Computed values

## CFe7InN (P4/nmm)
HISS results
calculated bandgap energy: 0.00 eV

## HfZr3O8 (P-4m2)
mBJ results
calculated bandgap energy: 5.14 eV

## Bi2ClS4Y (C2/m), under 0.5 GPa
TASK results
calculated bandgap energy: 2.72 eV

## copper thallium selenide CuTlSe2 (P-4m2), using the CuTlS2 cell parameters
PBEsol results
calculated bandgap energy: 0.00 eV

## beryllium zinc selenide BeZn6Se7 (R3m)
PBEsol results
calculated bandgap energy: 1.44 eV

## Nb-Pt-Pd compound Nb2PtPd3 (Pmm2), under biaxial strain of +1.5% in the (100) plane
HSE06 results
calculated bandgap energy: 0.00 eV

## calcium copper arsenide CaCuAs (P-6m2)
HSE12s results
calculated bandgap energy: 0.00 eV

## HgCl2 (mercuric chloride) (Cmc21)
r²SCAN+rVV10 results
calculated bandgap energy: 3.11 eV
expt.: HgCl2 (Pnma): band gap = 4.4 eV